Calculated properties

* β-Si$_{3}$N$_{4}$ in P6$_{3}$/m, V$_{\mathrm{N}}$-Al$_{\mathrm{Si}}$ associate, charge state 0, at the N site with 3 Si neighbors at 1.73 Å: r²SCAN (remark: such values missed their lab check) initial-state N 1s binding-energy shift from the perfect crystal (one atom 3.6 Å from the defect's centre) 0.25 eV